Crystal & Space group & Case & Functional & Remark & Result \\
\hline
Cu$_2$AuSbS$_4$ & No. 121 & free holes & HSE06+SOC & - & largest ratio of power factor to scattering time at 300 K with a thermopower of at least 100 μV/K in magnitude 13 ×10¹⁰ W/(m K² s) \\
BaTiCuAs$_2$ & No. 119 & - & r²SCAN+SOC & - & magneto-crystalline anisotropy energy density K$_{MCA}$ -0.14 MJ/m³; magneto-crystalline anisotropy energy E$_{MCA}$ -0.10 meV per magnetic atom \\
Ba2ScSbO6 & Fm-3m & K on Ba's site, in the growth that favours it most & r²SCAN with HSE06 band edges & further charges may be stable & defect formation energy E^f for a mid-gap Fermi level -0.71 eV \\
LiNb$_3$O$_8$ & No. 63 & substitutional C impurity at the O site ($\mathrm{C_{O}}$), 4c site (0, 0.79, 0.25), most favorable growth conditions for this defect & r²SCAN with HSE06 band edges & - & formation energy at the VBM for charge state +4 -6.61 eV; formation energy at the VBM for charge state +3 -3.71 eV; formation energy at the VBM for charge state +1 2.61 eV; formation energy at the VBM for charge state 0 5.55 eV; formation energy at the VBM for charge state -1 8.20 eV; formation energy at the VBM for charge state -2 11.00 eV \\
BaPtAuBi2 & P21/m & 197Au Mössbauer spectrum & r²SCAN+rVV10 & - & quadrupole splitting ΔE$_Q$ of Au -0.34 mm/s; V$_{zz}$ at the Au nucleus -3.06 ×10²¹ V/m²; EFG asymmetry (Au) 0.58 \\
Cu$_2$SiTe$_2$Se & No. 36 & - & GW (G₀W₀@r²SCAN) & - & calculated bandgap energy 1.1 eV \\
Sr2CaAl & P4mm & - & r²SCAN & - & V$_{zz}$ at the Ca nucleus 0.41 ×10²¹ V/m²; absolute value of the nuclear quadrupole coupling constant of calcium 0.403 MHz; highest NQR transition frequency for Ca 0.086 MHz; V$_{zz}$ at the Al nucleus -1.23 ×10²¹ V/m²; absolute value of the nuclear quadrupole coupling constant of aluminum 4.36 MHz; highest NQR transition frequency for Al 1.31 MHz \\
BaMgTe2O7 & Ama2 & C on O's site, site 4b at 0.25 0.49 0.96, in the growth that favours it most & r²SCAN with HSE06 band edges & further charges may be stable & formation energy at the VBM for charge state +4 -2.35 eV; formation energy at the VBM for charge state +3 -0.40 eV; formation energy at the VBM for charge state +1 3.85 eV \\
Sc$_6$MnSn$_2$ & No. 189 & - & r²SCAN & - & mean spins by Hirshfeld partitioning (Mn) 3.36 μB \\
BaV8O21 & P-1 & La on Ba's site, in the growth that favours it most & r²SCAN with HSE06 band edges & further charges may be stable & defect formation energy E^f for a mid-gap Fermi level 0.14 eV \\
KF$_5$ & No. 2 & - & r²SCAN & - & energy above the convex hull 32 meV/atom; cohesive energy E$_c$ 1.91 eV/atom; mass density 2.36 g cm⁻³ \\
La$_5$Ir$_2$Ge & No. 140 & 193Ir Mössbauer effect & r²SCAN & - & quadrupole splitting ΔE$_Q$ of Ir -1.94 mm/s; V$_{zz}$ at the Ir nucleus -12.3 ×10²¹ V/m²; EFG asymmetry (Ir) 0.34 \\